tetragonal magnesium manganese oxide (Mg₃MnO₄) (I4/mmm), (1 0 0) face, 6.4 Å thick layer by BEEF-vdW (remark: not the ground state) => max. atomic spin moment ms 4.446 μB
tetragonal intermetallic Mg₂TiAu₃ (P4/mmm), (1 0 1) face, 6.0 Å thick layer by TM => max. atomic spin moment ms 0.757 μB
triclinic manganese chromium selenide (MnCr₂Se₄) (P-1) by AM05 => max. atomic spin moment ms 3.806 μB
EuCuOSe (P4/nmm) by HSE06 => max. atomic spin moment ms 5.898 μB
rhombohedral lithium osmium chloride (Li₂OsCl₆) (R-3) by r2SCAN+SOC => max. atomic spin moment ms 1.409 μB, maximum on-site orbital magnetic moment (absolute value) 0.462 μB
tetragonal intermetallic WCo₈ (I4/mmm), (0 0 1) face, 3.5 Å thick layer by HSE06 => max. atomic spin moment ms 2.230 μB
post-perovskite calcium iridate, (1 1 0) face, 12.1 Å thick layer by BLYP (remark: doubtful) => max. atomic spin moment ms 0.002 μB
monoclinic sodium chromium fluoride (Na₂CrF₄) (P2₁/c) by r2SCAN => max. atomic spin moment ms 3.270 μB
EuTiO₃Cl, thin film exposing the (100) face, thickness ~9 Å, S replacing the outermost O atoms by PBEsol => max. atomic spin moment ms 6.170 μB
rhombohedral rubidium potassium titanium chloride (RbK₂TiCl₆) (R-3) by HISS => max. atomic spin moment ms 0.893 μB
monoclinic silver chromium tin sulfide (Ag₂Cr₂SnS₆) (C2/m), (0 1 0) face, 10.7 Å thick layer by r2SCAN => max. atomic spin moment ms 3.030 μB
monoclinic potassium vanadium bromide (K₂VBr₆) (C2/m), (0 0 1) face, 11.8 Å thick layer by HSE06 => max. atomic spin moment ms 1.063 μB
tetragonal uranium nitride chloride (P4/nmm) by HSEsol => max. atomic spin moment ms 1.572 μB
orthorhombic scandium aluminum nitride (Sc₅AlN₆) (Pmmm), neutral vacancy on the Sc sublattice (site 3 of 3), simulation box of 48 atoms by PBEsol => max. atomic spin moment ms 0.134 μB
calcium vanadium oxide (Ca₂VO₄), thin film exposing the (010) face, about 14 Å thick, orientation given in the ordered crystal's axes, with lead in place of the outermost calcium by r2SCAN => max. atomic spin moment ms 1.005 μB
delafossite LaCuO2 (R-3m), Bi substituting for Cu, 1 in 8 by TASK (remark: doubtful: the result may have an error that comes from the set-up or the analysis) => max. atomic spin moment ms 0.727 μB